{"formula": "CsVS3", "sg": "P-1", "case": "(100)-oriented surface, 10.3 Å film", "xc": "HSE06", "remark": "doubtful: this k-mesh is coarse for a metal", "VBM depth below vacuum [eV]": 4.6}